Calculations on LaY3Rh3PtSbTe3 (#38) with r²SCAN+rVV10 yield a compression modulus of 103 GPa.
Calculations on Ta3VO8 (#65) with r2SCAN yield a formation energy of -2.93 eV/atom.
Calculations on ScRuNOF6 (Ima2) with optB86b-vdW yield a volume per atom of 16.2 Å³/atom.
With r2SCAN, we obtain for Ag2CuPTeSe3 (Pmn21) a volume per atom of 24.1 Å³/atom.